First-principles data

At the r2SCAN level, SrBa₂Si₆O₁₂N₂ (#147) shows an averaged Ba self-IFC of 76 N/m, an averaged Sr self-IFC of 86 N/m, an averaged Si self-IFC of 726 N/m, an averaged O self-IFC of 324 N/m and an averaged N self-IFC of 493 N/m.
At the r2SCAN level, NaGeO₅As (#15) shows an averaged Na self-IFC of 62 N/m, an averaged Ge self-IFC of 405 N/m, an averaged As self-IFC of 785 N/m and an averaged O self-IFC of 279 N/m.
At the r2SCAN+rVV10 level, Bi₂Se₂S (#160) shows an averaged Bi self-IFC of 90 N/m, an averaged Se self-IFC of 76 N/m and an averaged S self-IFC of 74 N/m.
According to r2SCAN, LaCuO3 (Pbcm) has an averaged La self-IFC of 179 N/m, an averaged Cu self-IFC of 392 N/m and an averaged O self-IFC of 182 N/m.
According to r2SCAN, Lu₂O₃ (lutetium oxide) (#206) has an averaged Lu self-IFC of 261 N/m and an averaged O self-IFC of 182 N/m.
According to r2SCAN, Sr2ZnGe2OS6 (P-421m) has an averaged Sr self-IFC of 71 N/m, an averaged Zn self-IFC of 113 N/m, an averaged Ge self-IFC of 319 N/m, an averaged O self-IFC of 200 N/m and an averaged S self-IFC of 138 N/m.
At the r2SCAN level, InGaAl2O6 (C2/c) shows an averaged In self-IFC of 220 N/m, an averaged Ga self-IFC of 372 N/m, an averaged Al self-IFC of 402 N/m and an averaged O self-IFC of 269 N/m.
At the r2SCAN+rVV10 level, AlSr₃P₃ (#64) shows an averaged Sr self-IFC of 73 N/m, an averaged Al self-IFC of 169 N/m and an averaged P self-IFC of 106 N/m.
At the r2SCAN+U level, VNiMg₁₄O₁₆ (#123) shows an averaged Mg self-IFC of 189 N/m, an averaged Ni self-IFC of 207 N/m, an averaged V self-IFC of 297 N/m and an averaged O self-IFC of 199 N/m.
According to r2SCAN, ZrGaSbO₆ (#102) has an averaged Ga self-IFC of 228 N/m, an averaged Zr self-IFC of 344 N/m, an averaged Sb self-IFC of 566 N/m and an averaged O self-IFC of 231 N/m.
At the r2SCAN level, SrSbO₂F (#11) shows an averaged Sr self-IFC of 124 N/m, an averaged Sb self-IFC of 318 N/m, an averaged O self-IFC of 187 N/m and an averaged F self-IFC of 60 N/m.
At the r2SCAN+rVV10 level, Ca5TeSe4 (I4/m) shows an averaged Ca self-IFC of 76 N/m, an averaged Te self-IFC of 102 N/m and an averaged Se self-IFC of 80 N/m.